Simulation summary

compound	system	functional	remark	result
gaseous In(OAc)3	name: tris(acetato)indium	r²SCAN-D4//ωB97X-D3(BJ)	not checked against measurements	vertical ionization energy 9.43 eV; adiabatic ionization energy (the cation is rearranged) 9.38 eV; adiabatic electron affinity 0.95 eV; anion vertical detachment energy 2.85 eV
gaseous SiH2FCl	name: chlorofluorosilane	PBE0-D3(BJ)//ωB97X-D3(BJ)	-	vertical ionization energy 11.71 eV; adiabatic ionization energy 11.37 eV
gaseous FeBr2	name: iron dibromide	B2GP-PLYP-D3(BJ)//ωB97X-D3(BJ)	not checked against measurements	vertical ionization energy 9.99 eV; adiabatic ionization energy 9.84 eV
gaseous SiH2(OEt)	name: ethoxodihydridosilicon	ωB97M-V//ωB97X-D3(BJ)	not checked against measurements	vertical ionization energy 7.85 eV; adiabatic ionization energy 6.77 eV; vertical electron affinity 0.61 eV; adiabatic electron affinity 1.39 eV; anion vertical detachment energy 2.06 eV
gaseous MoCpCl(CO)2	name: dicarbonylchloro(cyclopentadienyl)molybdenum	ωB97M-V//ωB97X-D3(BJ)	not checked against measurements; a ground state's spin is unsure	vertical ionization energy 7.44 eV; adiabatic ionization energy 7.02 eV; vertical electron affinity 1.77 eV; adiabatic electron affinity 2.12 eV
gaseous GeHI	name: iodogermylene	ωB97M-V//ωB97X-D3(BJ)	-	vertical ionization energy 9.04 eV
gaseous AsH(OMe)	name: hydrido(methoxo)arsenic	ωB97M-V//ωB97X-D3(BJ)	not checked against measurements	vertical ionization energy 8.12 eV; adiabatic ionization energy 7.91 eV; vertical electron affinity 0.74 eV; adiabatic electron affinity 1.01 eV; anion vertical detachment energy 1.20 eV
gaseous RhMe(CO)4	name: tetracarbonyl(methyl)rhodium	ωB97M-V//ωB97X-D3(BJ)	not checked against measurements	vertical ionization energy 8.67 eV; adiabatic ionization energy 7.65 eV